Simulation summary

When As3Hf8Ir4P (space group No. 8) is calculated with PET-OMat-S (machine-learned potential), the lowest optical phonon at the zone centre (negative if imaginary) is 71.99 cm⁻¹. We ran SevenNet-l3i5 (machine-learned potential) on ordered W0.5Mo0.5Co (space group No. 123) and found that its lowest optical phonon at the zone centre (negative if imaginary) is 31.52 cm⁻¹. When CaYB2S6 (space group R-3) is calculated with SevenNet-0 (machine-learned potential), the lowest optical phonon at the zone centre (negative if imaginary) is 10.11 cm⁻¹. We ran MACE-MPA-0 (machine-learned potential) on Co3Ti2Y (space group No. 123) and found that its lowest optical phonon at the zone centre (negative if imaginary) is 76.36 cm⁻¹.